Computed values

Crystal	Symmetry	Case	Method	Remark	Result
trigonal Al2EuGe2	No. 164	-	DFT (r2SCAN)	-	density of states N(E) averaged over approximately EF ± 0.2 eV 0.705 states/eV per atom; degree of spin polarisation around EF 89.30 %; largest atomic spin magnetic moment 6.844 μ_B
tetragonal Al3TiN4	No. 139	(100) surface, 8.2 Å thick	TM	-	density of states N(E) averaged over approximately EF ± 0.2 eV 0.291 states/eV per atom
orthorhombic Sn2Ta	No. 70	(100) surface, 7.0 Å thick	DFT (PBEsol)	-	density of states N(E) averaged over approximately EF ± 0.2 eV 0.759 states/eV per atom
rhombohedral InTeS2	No. 166	(10-10) surface, 10.9 Å thick	r²SCAN+D3(BJ)	-	density of states N(E) averaged over approximately EF ± 0.2 eV 0.158 states/eV per atom
orthorhombic WYC2	No. 62	(110) surface, 7.2 Å thick	DFT (r2SCAN)	-	density of states N(E) averaged over approximately EF ± 0.2 eV 0.380 states/eV per atom
tetragonal Al4AuSc5	No. 123	-	HSEsol	doubtful	density of states N(E) averaged over approximately EF ± 0.2 eV 0.420 states/eV per atom
cubic GaSc3	No. 221	(311) surface, 7.8 Å thick	DFT (r2SCAN)	-	density of states N(E) averaged over approximately EF ± 0.2 eV 1.394 states/eV per atom
Fe7Co2	P-3m1	(10-10) surface, 6.9 Å film	DFT (r2SCAN)	-	density of states N(E) averaged over approximately EF ± 0.2 eV 0.584 states/eV per atom; degree of spin polarisation around EF -53.21 %; largest atomic spin magnetic moment 3.111 μ_B